Calculated properties

Formula & Space group & System & Functional & Remark & Result \\
\hline
Ti2V2Cu & Fmmm, no. 69 & - & HISS & - & DOS within ~0.4 eV of EF 0.801 states/eV per atom \\
Fe4Ge & I4/m & - & HSE12s & - & DOS within ~0.2 eV of EF 0.309 states/eV per atom; spin polarisation near the Fermi level -40.97 %; maximum site-projected spin moment 3.143 μ_B \\
Ti3RhZn2 & P4mm, no. 99 & - & PBEsol & - & E_f -0.4 eV/atom \\
Ca4Zn2Al(10-11) slab & R-3m, no. 166 & t_film = 8.7 Å & LDA & - & DOS within ~0.2 eV of EF 0.783 states/eV per atom \\
Pd3Ag4(010) slab & Immm, no. 71 & t_film = 4.0 Å & HSE06 & - & DOS within ~0.2 eV of EF 0.384 states/eV per atom \\
Hf4BiAsP2(11-20) slab & P-6m2, no. 187 & t_film = 7.5 Å & PBEsol & - & DOS within ~0.2 eV of EF 0.565 states/eV per atom \\
InSiTe3 & P-31m, no. 162 & Bi_Si, Bi doping level: 25% & r2SCAN+D4 & doubtful & total spin moment per cell 1 μ_B; maximum site-projected spin moment 0.248 μ_B \\
Ni5Al3 & Cmmm, no. 65 & Fe_Al (next to 4 Al and 8 Ni), sublattice concentration 1/12 & r2SCAN & - & DOS within ~0.4 eV of EF 0.453 states/eV per atom; spin polarisation near the Fermi level -10.40 %; total spin moment per cell 3.4 μ_B; maximum site-projected spin moment 3.041 μ_B \\
AgH3NBr & P21/m & (010) surface, 14.8 Å film & r2SCAN+D3(BJ)-ATM & - & ionization energy 5.4 eV \\
Ti2V2W3(10-11) slab & R-3m, no. 166 & t_film = 11.2 Å & r2SCAN & - & surface energy per unit area 2.6 J/m² \\
ordered WAl0.5In0.5O4 & P-3m1, no. 164 & - & HSE06 & doubtful: the cell and its end members may not have kept one structure & excess enthalpy over a mechanical mixture of P-3m1 WInO4 and P-3m1 WAlO4 204.0 meV atom⁻¹ \\
GaAlS3 & - & neutral Va_S (next to 2 Al and 1 Ga) in a sheet, cell size N_atoms = 20 & mTASK & doubtful & E_vac − E_CBM 3.0 eV \\
ordered Ga0.4Al0.6As0.8Sb0.2(010) slab & Imm2, no. 44 & t_film = 4.1 Å & r2SCAN & - & surface energy per unit area 0.6 J/m² \\
LaAg2Al3 & P6/mmm, no. 191 & neutral Al_Ag, 36-atom supercell, elemental reference states & BLYP & doubtful: it includes the strain energy of another functional's geometry & energy of formation 0.4 eV \\
L12 Ni3Fe & Pm-3m, no. 221 & Hf_Fe, sublattice concentration 1/8 & r2SCAN+rVV10 & - & substitution energy -0.6 eV \\
Sr2Au3Sn4Ge & P-4m2 & - & TASK & - & DOS within ~0.4 eV of EF 0.285 states/eV per atom \\